## SrMgAgGa2 in Imm2
DFT (r2SCAN) results
Re εr at 633 nm wavelength: 5.5
imaginary permittivity ε″ at 633 nm: 18